Calculated properties

[HSE06 on r²SCAN geometries] amorphous InGaZnO4, In atom (with a share of the trapped electrons; neighbours O at 2.05, 2.22, 2.31, 2.32 and 2.47 Å; nearest metal In at 2.84 Å; 2.14 Å from the defect) at an O vacancy (charge 0; the missing O was bonded to 3 In and 1 Zn; nearest metals In at 1.3 Å, In at 2.1 Å, Zn at 2.2 Å, In at 2.9 Å and Ga at 3.0 Å) (remark: such values missed their lab check, which had only other elements; a learned potential made the glass): indium-115 quadrupolar coupling C_Q = -364 MHz, quadrupolar asymmetry = 0.44
[HSE06 on r²SCAN geometries] amorphous indium gallium zinc oxide with an atomic ratio of In:Ga:Zn = 1:1:4, In atom (bonded to 5 O; 3.79 Å from the defect) at an O vacancy holding one H (charge -1; as H on metal; the missing O was bonded to 2 Ga and 1 Zn; nearest metals Ga at 1.8 Å, Zn at 1.9 Å, Ga at 2.7 Å, Ga at 3.1 Å and Ga at 3.4 Å) (remark: such values missed their lab check, which had only other elements; a learned potential made the glass; it may ionize in a larger cell; metals trap two of the electrons, and in HSE06 such forms are almost never as stable as charge +1): indium-115 quadrupolar coupling C_Q = 224 MHz
[LAK on r²SCAN geometries] amorphous In-Ga-Zn oxide (In:Ga:Zn = 2:1:3), In atom (bonded to 6 O at 2.06 to 2.34 Å), defect-free, quenched sample 1 (remark: such values missed their lab check, which had only other elements; a learned potential made the glass): indium-115 quadrupolar coupling C_Q = -154 MHz
[DFT (r2SCAN)] amorphous indium-gallium oxide (2:1 In:Ga), In atom (bonded to 5 O; 2.87 Å from the defect) at an O vacancy holding one H (charge -1; as H on metal; the missing O was bonded to 2 In and 1 Ga; nearest metals In at 1.4 Å, In at 1.9 Å, Ga at 2.2 Å, In at 3.4 Å and In at 3.4 Å) (remark: such values missed their lab check, which had only other elements; a learned potential made the glass; metals trap two of the electrons, and in HSE06 such forms are almost never as stable as charge +1): indium-115 quadrupolar coupling C_Q = 289 MHz, quadrupolar asymmetry = 0.70
[HSE06 on r²SCAN geometries] amorphous indium gallium zinc oxide with an atomic ratio of In:Ga:Zn = 3:1:2, In atom (bonded to 5 O at 2.04 to 2.18 Å), melt-quench model no. 5, without defects (remark: such values missed their lab check, which had only other elements; a learned potential made the glass): indium-115 quadrupolar coupling C_Q = -200 MHz
[HSE06 on r²SCAN geometries] amorphous indium-zinc oxide (1:2 In:Zn), In atom (neighbours O at 2.05, 2.11, 2.15, 2.17 and 2.21 Å; nearest metal Zn at 2.99 Å; 2.37 Å from the defect) at an O vacancy (charge +2; the missing O was bonded to 3 In and 2 Zn; nearest metals Zn at 2.2 Å, In at 2.4 Å, In at 2.4 Å, Zn at 2.4 Å and In at 2.6 Å) (remark: such values missed their lab check, which had only other elements; a learned potential made the glass; the sign means little, as η is near 1): indium-115 quadrupolar coupling C_Q = 242 MHz, quadrupolar asymmetry = 1
[HSE06 on r²SCAN geometries] amorphous In-Ga-Zn oxide (In:Ga:Zn = 3:1:1), In atom (bonded to 5 O; to 6 O without the defect; 3.13 Å from the defect) at interstitial H (charge +1; as a hydroxyl; nearest metals Zn at 2.5 Å, In at 2.7 Å, Zn at 2.7 Å, In at 2.8 Å and Zn at 2.8 Å) (remark: such values missed their lab check, which had only other elements; a learned potential made the glass): indium-115 quadrupolar coupling C_Q = 235 MHz
[LAK on r²SCAN geometries] amorphous indium gallium zinc oxide with an atomic ratio of In:Ga:Zn = 5:1:6, In atom (bonded to 6 O at 2.11 to 2.29 Å), melt-quench model no. 2, without defects (remark: such values missed their lab check, which had only other elements; a learned potential made the glass): indium-115 quadrupolar coupling C_Q = -109 MHz
[LAK on r²SCAN geometries] amorphous indium gallium zinc oxide with an atomic ratio of In:Ga:Zn = 2:1:1, In atom (bonded to 5 O; 3.66 Å from the defect) at an O vacancy holding one H (charge -1; as H on metal; the missing O was bonded to 1 In and 2 Ga; nearest metals Ga at 1.8 Å, In at 2.1 Å, Ga at 2.7 Å, In at 3.2 Å and Zn at 3.3 Å) (remark: such values missed their lab check, which had only other elements; a learned potential made the glass; it may ionize in a larger cell; metals trap two of the electrons, and in HSE06 such forms are almost never as stable as charge +1; includes a lasting rearrangement of the glass): indium-115 quadrupolar coupling C_Q = 275 MHz
[HSE06 on r²SCAN geometries] amorphous indium-zinc oxide (1:1 In:Zn), In atom (bonded to 5 O at 2.07 to 2.18 Å), melt-quench model no. 1, without defects (remark: such values missed their lab check, which had only other elements; a learned potential made the glass): indium-115 quadrupolar coupling C_Q = 96 MHz
[HSE06 on r²SCAN geometries] amorphous indium-gallium oxide (3:1 In:Ga), In atom (bonded to 6 O; 2.51 Å from the defect) at interstitial H (charge +1; as a hydroxyl; nearest metals In at 2.5 Å, In at 2.7 Å, In at 2.7 Å, In at 2.9 Å and In at 3.2 Å) (remark: such values missed their lab check, which had only other elements; a learned potential made the glass): indium-115 quadrupolar coupling C_Q = 155 MHz
[LAK on r²SCAN geometries] amorphous indium gallium zinc oxide with an atomic ratio of In:Ga:Zn = 2:2:1, In atom (bonded to 5 O at 2.09 to 2.23 Å) (the higher in coupling of 2 such), melt-quench model no. 5, without defects (remark: such values missed their lab check, which had only other elements; a learned potential made the glass): indium-115 quadrupolar coupling C_Q = 281 MHz
[LAK on r²SCAN geometries] amorphous indium gallium zinc oxide with an atomic ratio of In:Ga:Zn = 4:2:3, In atom (bonded to 4 O at 1.99 to 2.12 Å), melt-quench model no. 3, without defects (remark: such values missed their lab check, which had only other elements; a learned potential made the glass): indium-115 quadrupolar coupling C_Q = -278 MHz
[DFT (r2SCAN)] amorphous indium gallium zinc oxide with an atomic ratio of In:Ga:Zn = 5:1:3, In atom (bonded to 6 O; 2.93 Å from the defect) at interstitial H (charge -1; as a hydroxyl; nearest metals Zn at 2.4 Å, In at 2.5 Å, In at 2.6 Å, In at 2.9 Å and In at 3.1 Å) (remark: such values missed their lab check, which had only other elements; a learned potential made the glass; it may ionize in a larger cell; metals trap two of the electrons, and in HSE06 such forms are almost never as stable as charge +1; includes a lasting rearrangement of the glass): indium-115 quadrupolar coupling C_Q = 117 MHz, quadrupolar asymmetry = 0.72
[DFT (r2SCAN)] amorphous indium gallium zinc oxide with an atomic ratio of In:Ga:Zn = 1:3:2, In atom (bonded to 5 O; 3.98 Å from the defect) at an O vacancy holding two H (charge +2; as one H on metal and a hydroxyl; the missing O was bonded to 2 In, 1 Ga and 1 Zn; nearest metals Ga at 1.7 Å, In at 2.2 Å, Zn at 2.6 Å, In at 2.7 Å and Ga at 3.7 Å) (remark: such values missed their lab check, which had only other elements; a learned potential made the glass): indium-115 quadrupolar coupling C_Q = -91 MHz, quadrupolar asymmetry = 0.20
[LAK on r²SCAN geometries] In₂O₃ in the amorphous state, In atom (bonded to 6 O; to 5 O without the defect; 2.95 Å from the defect) at interstitial H (charge -1; as a hydroxyl; nearest metals In at 2.7 Å, In at 2.9 Å, In at 2.9 Å, In at 3.0 Å and In at 3.2 Å) (remark: such values missed their lab check, which had only other elements; a learned potential made the glass; the structure isn't a minimum in HSE06; it may ionize in a larger cell; metals trap two of the electrons, and in HSE06 such forms are almost never as stable as charge +1; includes a lasting rearrangement of the glass): indium-115 quadrupolar coupling C_Q = -126 MHz